Relaxed structures from a DFT study of Pt(MeCp)Me3 adsorbed on a free monolayer of MoS2

They can include metastable forms and reference structures, such as a clean host or a free molecule. Learned potentials proposed many of the starting structures, and made any amorphous part.

A slab (C9H16Mo16PtS32), relaxed in r2SCAN+rVV10 with the first atom held:
74
Lattice="12.6927 0 0 -6.3464 10.9922 0 0 0 24" pbc="T T F"
S 1.587 0.916 5
S 4.759 0.913 5
S 7.933 0.913 5
S 11.107 0.915 5
S 0 3.662 5.002
S 3.172 3.661 5.001
S 6.346 3.66 4.996
S 9.521 3.662 4.999
S -1.586 6.409 4.999
S 1.585 6.409 5
S 4.756 6.408 4.994
S 7.932 6.409 4.99
S -3.172 9.159 4.997
S 0 9.158 5.001
S 3.173 9.158 5
S 6.346 9.162 4.995
Mo 6.345 7.326 6.545
Mo 0 1.83 6.557
Mo 3.174 1.83 6.556
Mo 6.346 1.829 6.553
Mo 9.52 1.83 6.555
Mo -1.587 4.578 6.556
Mo 1.587 4.578 6.557
Mo 4.76 4.577 6.553
Mo 7.932 4.579 6.55
Mo -3.176 7.325 6.551
Mo -0.001 7.326 6.556
Mo 3.173 7.325 6.553
Mo -4.758 10.074 6.552
Mo -1.587 10.073 6.555
Mo 1.587 10.074 6.556
Mo 4.761 10.074 6.554
S 1.587 0.912 8.111
S 4.761 0.913 8.111
S 7.933 0.915 8.111
S 11.106 0.913 8.111
S -0.001 3.662 8.112
S 3.175 3.663 8.111
S 6.348 3.662 8.108
S 9.517 3.664 8.109
S -1.591 6.411 8.11
S 1.587 6.411 8.111
S 4.762 6.409 8.105
S 7.926 6.413 8.099
S -3.175 9.155 8.11
S -0.001 9.158 8.111
S 3.175 9.157 8.11
S 6.351 9.156 8.105
H 5.032 8.083 10.515
H 8.243 4.061 11.044
C 7.957 5.097 11.147
H 5.714 5.001 11.168
C 6.616 5.591 11.226
H -2.773 6.151 11.214
C 8.841 6.197 11.245
C 6.677 7.013 11.364
C 8.049 7.386 11.381
C 5.509 7.932 11.487
H -4.27 8.395 11.465
H 5.816 8.909 11.861
H 4.754 7.526 12.162
Pt 7.691 6.024 13.259
H 6.865 3.637 13.918
H -2.581 6.288 14.214
H 8.604 3.791 14.287
C 7.632 4.283 14.35
H 6.209 7.822 14.43
H 5.413 6.227 14.535
C -3.55 6.612 14.595
C 6.36 6.76 14.64
H -3.565 7.699 14.683
H 7.393 4.47 15.395
H 8.982 6.172 15.578
H 6.72 6.648 15.662

A slab (C9H16Mo16PtS32), relaxed in r2SCAN+rVV10 with the first atom held:
74
Lattice="12.6927 0 0 -6.3464 10.9922 0 0 0 24" pbc="T T F"
S 1.587 0.916 5
S 4.759 0.915 4.998
S 7.934 0.914 5
S 11.106 0.915 5.002
S -0.001 3.662 4.998
S 3.172 3.664 4.992
S 6.348 3.662 4.995
S 9.519 3.662 5
S -1.588 6.412 5
S 1.586 6.413 4.997
S 4.759 6.415 4.996
S 7.933 6.412 5
S -3.174 9.16 5.001
S -0.001 9.161 5
S 3.173 9.161 5.001
S 6.346 9.161 5.001
Mo 4.76 4.58 6.547
Mo 0.001 1.832 6.556
Mo 3.174 1.835 6.552
Mo 6.346 1.83 6.553
Mo 9.52 1.832 6.556
Mo -1.587 4.579 6.554
Mo 1.587 4.58 6.551
Mo 7.932 4.579 6.554
Mo -3.174 7.327 6.556
Mo -0.001 7.328 6.553
Mo 3.172 7.327 6.554
Mo 6.346 7.328 6.554
Mo -4.76 10.076 6.556
Mo -1.588 10.076 6.556
Mo 1.586 10.075 6.557
Mo 4.76 10.076 6.558
S 1.59 0.918 8.111
S 4.758 0.919 8.111
S 7.931 0.916 8.111
S 11.107 0.916 8.112
S 0.002 3.664 8.108
S 3.176 3.669 8.101
S 6.343 3.66 8.105
S 9.519 3.664 8.111
S -1.586 6.411 8.11
S 1.585 6.411 8.108
S 4.758 6.41 8.108
S 7.931 6.41 8.111
S -3.174 9.16 8.112
S -0.001 9.159 8.111
S 3.172 9.158 8.112
S 6.347 9.159 8.112
H 5.967 5.192 10.59
H 0.855 4.738 11.007
C 1.869 4.386 11.123
H 1.625 2.17 11.16
C 2.272 3.032 11.216
C 3.031 5.21 11.233
H 3.056 6.289 11.183
C 3.698 3.013 11.381
C 4.167 4.353 11.385
H 4.317 2.132 11.47
C 5.583 4.798 11.535
H 6.225 3.97 11.837
H 5.672 5.591 12.279
Pt 2.743 4.058 13.25
H 1.117 5.99 13.915
H 1.656 1.89 14.234
H 0.332 4.416 14.213
C 1.255 4.987 14.322
H 5.014 4.361 14.497
H 4.113 5.903 14.501
H 3.402 1.906 14.596
C 2.49 2.504 14.575
C 4.036 4.824 14.65
H 1.506 5.062 15.379
H 2.278 2.865 15.581
H 3.708 4.629 15.67
